Crystal, Symmetry, System, Functional, Remark, Work function [eV]
(100) SrScP surface, "P4/nmm, tetragonal", 10.4 Å film, MS1, -, 3.16
(110) Ti₅Ni₃ surface, "P4/mmm, tetragonal", 8.4 Å film, DFT-PBEsol, -, 3.98
Ti2V2Mn, I4/mmm, "(110) surface, 4.3 Å film", r2SCAN+rVV10, doubtful, 4.46
Zr2NbAg, -, "(110) film, about 7 Å thick, with Au for the outermost Ag", rMS-RPBEl, -, 3.97